(110)-oriented RuNi2Cu surface (space group P4/mmm, no. 123), 5.4 Å thick; PBEsol; DOS within ~0.2 eV of E_F: 1.334 states/eV per atom
(10-10)-oriented La3RhAl3Ge2 surface (space group P-62m, no. 189), 6.2 Å thick; HSE06 (remark: doubtful); DOS within ~0.2 eV of E_F: 0.462 states/eV per atom
NpFe2Ge2 (space group I4/mmm), (100) surface, 4.0 Å film; TASK (remark: doubtful); DOS within ~0.2 eV of E_F: 0.595 states/eV per atom; spin polarization around the Fermi energy: 41.03 %; maximum site-projected spin moment: 3.436 Bohr magnetons
NbW2S5Te (space group Cm), sheet, 1 layer; r²SCAN+D3(BJ); DOS within ~0.2 eV of E_F: 0.331 states/eV per atom
(10-10)-oriented Y3Zn2Ga surface (space group P-3m1, no. 164), 8.6 Å thick; SOGGA; DOS within ~0.2 eV of E_F: 1.077 states/eV per atom
(100)-oriented MgYSc surface (space group P4/nmm, no. 129), 8.4 Å thick; r2SCAN; DOS within ~0.2 eV of E_F: 1.275 states/eV per atom
(001)-oriented Si3C surface (space group Cmcm, no. 63), 6.6 Å thick; MS-PBEl; DOS within ~0.2 eV of E_F: 0.526 states/eV per atom
(100)-oriented Sr2Mn3As2O2 surface (space group I4/mmm, no. 139), 3.9 Å thick; PBEsol (remark: doubtful); DOS within ~0.2 eV of E_F: 0.547 states/eV per atom
ZrAgZn2 (space group Fm-3m, no. 225); TM; DOS within ~0.2 eV of E_F: 0.450 states/eV per atom; mean magnitude of the group velocity on the Fermi surface: 5.109 10⁵ m/s
CuSn4 (space group P4/nbm, no. 125); N12; DOS within ~0.2 eV of E_F: 0.426 states/eV per atom
(100)-oriented Hf2Cu2Ga surface (space group P4/mbm, no. 127), 13.0 Å thick; HISS; DOS within ~0.2 eV of E_F: 0.417 states/eV per atom
(100)-oriented Ba6Au2Al surface (space group Fmmm, no. 69), 5.7 Å thick; r2SCAN; DOS within ~0.2 eV of E_F: 1.069 states/eV per atom
Y3PtAl3Si2 (space group P-62m, no. 189); HSE06; DOS within ~0.2 eV of E_F: 0.322 states/eV per atom
Ta2NbP3, film with its surfaces parallel to the (10-10) planes, thickness ≈ 10 Å, indexed as {11-20} in the underlying hexagonal cell; mBEEF; DOS within ~0.2 eV of E_F: 0.428 states/eV per atom
(100)-oriented Au6Ag2Zn3 surface (space group C2/m, no. 12), 9.2 Å thick; r2SCAN (remark: doubtful); DOS within ~0.2 eV of E_F: 0.331 states/eV per atom
Zr4NbGa3 (space group I4/mcm), (101) surface, 4.7 Å film; r2SCAN; DOS within ~0.2 eV of E_F: 0.817 states/eV per atom